Computed values

At the DFT (PBEsol) level, CaLaIr₄AsP₃ (space group Imm2) (remark: doubtful: the cell and its end members may not have kept one structure) shows a mixing energy relative to CaLaIr₄P₄ and CaLaIr₄As₄ in the P4/mmm structure of -6.497 meV/atom.